DFT results

Calculations on AlTaS4 (space group P2/m) with r²SCAN+rVV10 yield a bandgap pressure coefficient α_P of -102 meV/GPa, a computed V(dE_g/dV) of 3.07 eV, a computed slope of the minimum direct gap vs. ln(V/V_0) of 3.07 eV and a modulus of hydrostatic compression of 29.9 GPa.
With r²SCAN+rVV10, we obtain for CaSeO3 (space group P2_1/c, #14) a bandgap pressure coefficient α_P of -27.2 meV/GPa, a computed V(dE_g/dV) of 0.63 eV, a computed slope of the minimum direct gap vs. ln(V/V_0) of 1.35 eV and a modulus of hydrostatic compression of 23.1 GPa.
Calculations on C7H9AgF4O4S2 (space group P-1, #2) with r²SCAN+rVV10 yield a bandgap pressure coefficient α_P of -138 meV/GPa, a computed V(dE_g/dV) of 2.31 eV, a computed slope of the minimum direct gap vs. ln(V/V_0) of 2.05 eV and a modulus of hydrostatic compression of 16.8 GPa.
Calculations on dolomite-type SrMg(CO3)2 with r2SCAN yield a bandgap pressure coefficient α_P of 7.9 meV/GPa, a computed V(dE_g/dV) of -0.66 eV and a modulus of hydrostatic compression of 83.6 GPa.
Calculations on MoB2O6 (space group C2, #5) with r2SCAN yield a bandgap pressure coefficient α_P of -1.3 meV/GPa, a computed V(dE_g/dV) of 0.08 eV and a modulus of hydrostatic compression of 61.1 GPa.
Calculations on (H6IO6)(HSO4) (space group P-1, #2) with r²SCAN+rVV10 yield a bandgap pressure coefficient α_P of -25.6 meV/GPa, a computed V(dE_g/dV) of 0.38 eV, a computed slope of the minimum direct gap vs. ln(V/V_0) of 0.38 eV and a modulus of hydrostatic compression of 14.7 GPa.
Calculations on Li2BeSiTe4 (space group I-4, #82) with r²SCAN+rVV10 yield a bandgap pressure coefficient α_P of -53.6 meV/GPa, a computed V(dE_g/dV) of 1.85 eV, a computed slope of the minimum direct gap vs. ln(V/V_0) of 2.94 eV and a modulus of hydrostatic compression of 34.6 GPa.
Calculations on Y2MgNiO6 (space group R-3, #148) with r²SCAN+U yield a bandgap pressure coefficient α_P of 13.9 meV/GPa, a computed V(dE_g/dV) of -2.26 eV, a computed slope of the minimum direct gap vs. ln(V/V_0) of -2.79 eV and a modulus of hydrostatic compression of 162 GPa.